Calculated properties

- Pca2₁ Hf0.5Zr0.5O2 with 12.5% La on cation sites, compensated by vacancies on 3.12% of O sites, (001) layer under equibiaxial strain of 0%, one Hf14Zr14La4O62 special quasi-random cell, domain-wall-free switching through Pbcm with oxygen displaced across the cation layers: HSE06 on r²SCAN+rVV10 geometries (remark: includes an atom's hop to another site) computed band gap (at the transition state) 4.45 eV
- Mg,Ta-codoped polar orthorhombic HfO2 (Pca2₁) with 3.12% Mg and 6.25% Ta on the cation sites, unstressed, one Hf29Ta2MgO64 SQS, uniform polarization inversion, SA-type oxygen displacement across the cation planes, Pbcm structure on the path: HSE06 on r²SCAN+rVV10 geometries computed band gap (at the transition state) 5.32 eV